First-principles data

FeCaCO₂ (P4/mmm); vdW-DF-C09; E_form: -1.1 eV atom⁻¹
Nb₂VZrHfN₅ (Imm2); SevenNet-l3i5 (machine-learned potential); E_form: -1.3 eV atom⁻¹